Computed values

Compound	Symmetry	System	Method	Remark	Result
AgCu6	Immm	(110) surface, 6.3 Å film	r²SCAN+SOC	-	density of states within about 0.2 eV of the Fermi level 0.328 states/eV per atom
NiO (nickel oxide)	R-3m	substitutional Nb on the Ni site (Nb_Ni), 1-in-26 replacement	AK13	doubtful	net spin moment of the cell 0.039 μB; largest spin moment on one atom 1.519 μB